First-principles data

formula & functional & shortest interatomic distance to Ag at the top of the lowest hopping barrier [Å] & vertical distance above the clean surface's outermost atom at the saddle of the minimum-barrier hop [Å] & q$_{Bader}$ at the saddle point of the easiest hop [e] & absolute Hirshfeld spin moment of the adatom at the saddle point of the easiest hop [μB] \\
\hline
isolated Pt adatom on strained Ag(111) (in-plane ε$_{xx}$ = ε$_{yy}$ = −1.5%) & r2SCAN+rVV10 & 2.58 & 1.93 & -0.43 & 0.00 \\